Calculated properties

## Cd$_3$Ti$_5$ [Cmmm, no. 65]
PET-OMat-S (machine-learned potential) results
remark: without LO-TO splitting
highest optical phonon frequency at Γ: 215 1/cm

## Sn$_2$PdBa [C2/c, no. 15]
PET-MAD-S 1.6 (machine-learned potential) results
remark: without LO-TO splitting
highest optical phonon frequency at Γ: 170 1/cm

## AsCl5 [P21/c]
rVV10 results
remark: without LO-TO splitting
highest optical phonon frequency at Γ: 385 1/cm

## Ga$_2$Mg$_2$Te$_2$Se$_3$ [P$\bar{3}$m1, no. 164]
rev-vdW-DF2 results
remark: without LO-TO splitting
highest optical phonon frequency at Γ: 295 1/cm

## Ag$_2$ScSbS$_4$ [P2/m, no. 10]
PET-MAD-S 1.6+D3(BJ) (machine-learned potential) results
remark: without LO-TO splitting
highest optical phonon frequency at Γ: 283 1/cm

## Rh$_3$Pt$_{12}$Co [P4/mmm, no. 123]
MACE-MPA-0 (machine-learned potential) results
remark: without LO-TO splitting
highest optical phonon frequency at Γ: 192 1/cm

## TaZrSr$_2$O$_6$ [I4/m, no. 87]
SevenNet-0 (machine-learned potential) results
remark: without LO-TO splitting
highest optical phonon frequency at Γ: 665 1/cm

## CoPt$_3$Ge$_4$ [Pm, no. 6]
PET-OMat-S (machine-learned potential) results
remark: without LO-TO splitting
highest optical phonon frequency at Γ: 263 1/cm

## VTaTi$_2$Ge$_2$ [Immm, no. 71]
GGA-PBEsol results
remark: without LO-TO splitting
highest optical phonon frequency at Γ: 342 1/cm

## WS$_2$, two-dimensional crystal, +0.5% equibiaxial in-plane strain
r²SCAN results
remark: without LO-TO splitting
highest optical phonon frequency at Γ: 435 1/cm

## MgTl$_2$Br$_2$Cl$_2$ [I4/mmm, no. 139]
PET-MAD-S 1.6 (machine-learned potential) results
remark: without LO-TO splitting
highest optical phonon frequency at Γ: 288 1/cm

## Rb2TeCl4Br2 [I4/mmm]
PET-OMat-S+D3(BJ) (machine-learned potential) results
remark: without LO-TO splitting
highest optical phonon frequency at Γ: 271 1/cm

## PdCaCl$_4$ [I4/mcm, no. 140]
MACE-MPA-0 (machine-learned potential) results
remark: without LO-TO splitting
highest optical phonon frequency at Γ: 296 1/cm

## Cu$_4$Au$_3$Rh [I4/mmm, no. 139]
r²SCAN results
remark: without LO-TO splitting
highest optical phonon frequency at Γ: 214 1/cm

## Sc2PdAg [Fm-3m]
WC results
remark: without LO-TO splitting
highest optical phonon frequency at Γ: 230 1/cm

## NiCoZr [Cmcm, no. 63]
MACE-MPA-0 (machine-learned potential) results
remark: without LO-TO splitting
highest optical phonon frequency at Γ: 238 1/cm

## Mn$_2$MgO$_8$ [P$\bar{3}$m1, no. 164]
PET-OMat-S+D3(BJ) (machine-learned potential) results
remark: without LO-TO splitting
highest optical phonon frequency at Γ: 1013 1/cm

## LaSn2TaO6 [R-3]
SevenNet-0 (machine-learned potential) results
remark: without LO-TO splitting
highest optical phonon frequency at Γ: 675 1/cm

## Zr5W2 [R-3m]
PET-MAD-S 1.6 (machine-learned potential) results
remark: without LO-TO splitting
highest optical phonon frequency at Γ: 186 1/cm

## C$_3$H$_3$P$_7$S$_3$ [P$\bar{1}$, no. 2]
rVV10 results
remark: without LO-TO splitting
highest optical phonon frequency at Γ: 3023 1/cm

## Zr$_2$NbTe$_3$SSe$_2$ [Cm, no. 8]
rVV10 results
remark: without LO-TO splitting
highest optical phonon frequency at Γ: 297 1/cm

## HgPbBaO$_2$I$_2$ [Cm, no. 8]
GGA-PBEsol results
remark: without LO-TO splitting
highest optical phonon frequency at Γ: 532 1/cm

## Cr$_2$HfN [Cmmm, no. 65]
SevenNet-l3i5 (machine-learned potential) results
remark: without LO-TO splitting
highest optical phonon frequency at Γ: 610 1/cm

## ordered Sr$_2$Sn$_{0.75}$Ge$_{0.25}$P$_2$ [P1, no. 1]
PET-OMat-S (machine-learned potential) results
remark: without LO-TO splitting
highest optical phonon frequency at Γ: 304 1/cm

## Mg$_3$Hg$_3$SSe$_5$ [P3m1, no. 156]
r²SCAN results
remark: without LO-TO splitting
highest optical phonon frequency at Γ: 313 1/cm

## Sr$_9$Te$_2$SeC$_9$ [P$\bar{6}$2m, no. 189]
SevenNet-l3i5 (machine-learned potential) results
remark: without LO-TO splitting
highest optical phonon frequency at Γ: 1766 1/cm

## Ni$_5$Mn$_4$ [I4/mmm, no. 139]
GGA-PBEsol results
remark: not the ground state; without LO-TO splitting
highest optical phonon frequency at Γ: 301 1/cm

## SnZnAg$_2$S$_3$Te [Cm, no. 8]
MACE-MPA-0 (machine-learned potential) results
remark: without LO-TO splitting
highest optical phonon frequency at Γ: 282 1/cm

## TlPd$_7$ [Fm$\bar{3}$m, no. 225]
GFN1-xTB (tight binding) results
remark: without LO-TO splitting
highest optical phonon frequency at Γ: 180 1/cm

## AuAg4Zn4 [I4/mmm]
MACE-MPA-0 (machine-learned potential) results
remark: doubtful: it relaxed to a cell whose proportions differ from the given one's by over 8%; without LO-TO splitting
highest optical phonon frequency at Γ: 148 1/cm

## In$_6$AgSb [P4/mmm, no. 123]
GGA-PBEsol results
remark: without LO-TO splitting
highest optical phonon frequency at Γ: 117 1/cm

## SnInO$_3$ [P$\bar{3}$1m, no. 162]
SevenNet-l3i5 (machine-learned potential) results
remark: without LO-TO splitting
highest optical phonon frequency at Γ: 621 1/cm